Simulation summary

crystal & theory & remark & result \\
\hline
ErSb on BeTe(001) & r²SCAN with HSE06 band edges & this method failed a lab check: a barrier's change between two contacts on one III–V crystal; this method failed a lab check: a barrier's change between two nitrides or other such compounds on Si or Ge; 4f levels left out & Φ$_{Bn}$ 2.03 eV; Φ$_{Bp}$ 0.38 eV \\
MoSi$_{2}$(001)/Rb$_{2}$HgO$_{2}$(001) contact & r²SCAN+rVV10 with HSE06 band edges & this method failed a lab check: a barrier's change between two metals on one substrate & Φ$_{Bn}$ 2.67 eV; Φ$_{Bp}$ 0.72 eV \\
W$_{5}$Si$_{3}$ on Si(111), with interfacial Ir & r²SCAN with HSE06 band edges & this method failed its lab check & Φ$_{Bn}$ 0.81 eV; Φ$_{Bp}$ 0.31 eV \\
Pd(100)/MgTe$_{2}$(100) contact & r²SCAN+rVV10 with HSE06 band edges & this method failed a lab check: a barrier's change between two metals on one substrate & Φ$_{Bn}$ 1.20 eV; Φ$_{Bp}$ 0.55 eV \\
CoSi$_{2}$ on AlN(0001) & r²SCAN with HSE06 band edges & this method failed its lab check & Φ$_{Bn}$ 2.62 eV; Φ$_{Bp}$ 2.99 eV \\
Rh on InGaP2(110) & r²SCAN with HSE06 band edges & this method failed a lab check: a barrier's change between two contacts on one III–V crystal; this method failed a lab check: a barrier's change between two nitrides or other such compounds on Si or Ge & Φ$_{Bn}$ 1.04 eV; Φ$_{Bp}$ 0.70 eV \\
I4/mmm VNi3(112) on Cc Cu2GeSe3(010) & r²SCAN+rVV10 with HSE06 band edges & this method failed a lab check: a barrier's change between two metals on one substrate & Φ$_{Bn}$ -0.13 eV; Φ$_{Bp}$ 0.61 eV \\
Ni$_{2}$Ga$_{3}$ on O-terminated diamond(100) & r²SCAN with HSE06 band edges & this method failed its lab check & Φ$_{Bn}$ 3.29 eV; Φ$_{Bp}$ 2.01 eV \\
CuZn(110)–PtSe$_{2}$ monolayer interface & r²SCAN+rVV10 with HSE06 band edges & this method failed a lab check: a barrier's change between two contacts, against spectra & Φ$_{Bn}$ 0.899 eV; Φ$_{Bp}$ 0.842 eV \\
Co on CdSe(000$\bar{1}$) & r²SCAN with HSE06 band edges & this method failed a lab check: a barrier's change between two contacts on one III–V crystal; this method failed a lab check: a barrier's change between two nitrides or other such compounds on Si or Ge & Φ$_{Bn}$ 0.13 eV; Φ$_{Bp}$ 1.29 eV \\
VH$_{2}$(111)/Ba$_{4}$Ta$_{2}$O$_{9}$(0001) contact & r²SCAN+rVV10 with HSE06 band edges & this method failed a lab check: a barrier's change between two metals on one substrate & Φ$_{Bn}$ 4.76 eV; Φ$_{Bp}$ 0.84 eV \\
Pt(111) on top of ZnTiO$_{3}$(0001) & r²SCAN+rVV10 with HSE06 band edges & - & Φ$_{Bn}$ 3.00 eV \\